Simulation summary

When ZrCoHg (P-62m) is calculated with PBEsol, the elastic constant C13 is 133.8 GPa, the elastic constant C33 is 162.6 GPa, the elastic constant C44 is 76.57 GPa, the highest zone-centre vibration of the computed cell is 223.7 cm⁻¹ and the Poisson's ratio (Hill average) is 0.414.